{"formula": "adsorbed cyclic CH(SiI3)CHCHCHCH on the CoSi2(110) surface exposing both Co and Si", "xc": "rev-vdW-DF2", "shortest bond from adsorbate I to surface Co [Å]": 2.68, "shortest bond from adsorbate C to surface Si [Å]": 1.98, "shortest bond from adsorbate C to surface Co [Å]": 2.12, "longest I-Si bond length within the adsorbate [Å]": 2.54, "Si-C bond length within the adsorbate [Å]": 1.92, "longest C-C bond length within the adsorbate [Å]": 1.55}